{"compound": "CaN₂", "space_group": "R3̄m", "method": "vdW-DF3-opt2", "density [g/cm³]": 2.59, "energy above competing phases [meV/atom]": 171}